Calculated properties

SevenNet-0 (machine-learned potential) predicts that monoclinic In3Al2AsP4 (Cm, #8) has an atomic volume of 24.5 A^3/atom.